Calculated properties

Experiment gives HgS (phase not stated) a formation enthalpy of -58.2 kJ/mol (298 K). Calculations on HgS (mercury(II) sulfide) (space group Fddd, #70) with r2SCAN+rVV10 yield a ΔH_f of 0.0 eV atom⁻¹.
Calculations on PdGeTe (space group F-43m) with r²SCAN yield a ΔH_f of -0.2 eV atom⁻¹.
Calculations on Sr2AgZn4In3 (space group P-4m2) with r²SCAN yield a ΔH_f of -0.3 eV atom⁻¹.
Calculations on CuMgPtSc (space group F-43m, #216) with r²SCAN yield a ΔH_f of -0.7 eV atom⁻¹.